HSE06 ΔSCF run on Si(001) with an overlayer of SiO₂, Si atom (bonded to 1 H at 1.61 Å and 3 Si at 2.33 to 2.38 Å; bonded to the added H; 2.2 Å into the Si from the interface) at B on Si's site with added H (charge 0; 3.5 Å into the Si from the interface) in a stack (remark: atoms' shifts narrowly missed their lab check; one small model of the interface; the frozen core made Si's shifts 12% too large in test molecules) finished: Si 2p binding energy shift with respect to the same atom without the defect = 0.68 eV
HSE06 ΔSCF run on (001)-oriented monoclinic HfO₂ on amorphous SiO₂, Si atom (bonded to 4 O at 1.57 to 1.75 Å; 2.6 Å from the defect's centre; 1.1 Å into the amorphous SiO2 from the interface) at an O vacancy (charge +2; 1.9 Å into the amorphous SiO2 from the interface) in a stack (remark: atoms' shifts narrowly missed their lab check; one small model of the interface; includes a wider rearrangement of the stack; the frozen core made Si's shifts 12% too large in test molecules) finished: Si 2p binding energy shift with respect to the same atom without the defect = 1.35 eV
r2SCAN ΔSCF on HSE06 geometries run on HfO₂/SiO₂ gate stack on Si₀.₇₅Ge₀.₂₅(001) biaxially strained to Si, Si atom (bonded to 2 O at 1.59 to 1.62 Å, 1 Ge at 2.37 Å and 1 Si at 2.37 Å; bonded to the added O; 0.4 Å into the Si0.75Ge0.25 from the Si0.75Ge0.25/SiO2 interface at the channel's upper face) at a Si dangling bond (backed by one Ge, one O and one Si) with added O (charge -1; 0.3 Å into the amorphous SiO2 from the Si0.75Ge0.25/SiO2 interface at the channel's upper face) in a stack (remark: atoms' shifts narrowly missed their lab check; one small model of the interface; the alloy is an ordered stand-in; the frozen core made Si's shifts 12% too large in test molecules) finished: Si 2p binding energy shift with respect to the same atom without the defect = 0.21 eV
PBEsol ΔSCF on r2SCAN geometries run on zinc-blende GaP (F-43m), Si on Ga's site next to interstitial H, charge 0, atom: Si with 1 H at 1.54 Å and 4 P at 2.28 to 2.61 Å, part of the defect (remark: such values missed their lab check; one k-point can split like atoms by about 0.3 eV; the frozen core may make Si's shifts 10 to 20% too large) finished: Si 2p core-level binding energy shift relative to substitutional Si on the Ga site in charge state +1 = -0.81 eV